{"compound": "SiO2(101) surface (α-cristobalite) bearing 4.9 OH/nm² as single silanols", "system": "reaction O-Hf(NEtMe)3* + N2H4 → O-Hf(NEtMe)2(NHNH2)* + HNEtMe (co-reactant's ligand exchange; following O-H* + Hf(NEtMe)4 → O-Hf(NEtMe)3* + HNEtMe; the grafted Hf is bonded to one O and one OH of the surface), slab model with a 1.63 nm² lateral cell", "method": "rev-vdW-DF2//r2SCAN+rVV10", "remark": "not checked against measurements; includes a rearrangement after desorption; other bonds change too", "desorption energy of the gaseous product [eV]": -0.06}
{"compound": "2×1-reconstructed Si(100) with OH and H sharing each dimer and no alternation of the OH side along the row", "system": "reaction O-H* + MoO2Cl2 → O-MoO2Cl* + HCl (first ligand exchange), slab model with a 1.18 nm² lateral cell", "method": "HSE06-D3(BJ)//r2SCAN+rVV10 with a CCSD(T) cluster correction", "remark": "not checked against measurements", "desorption energy of the gaseous product [eV]": 0.18}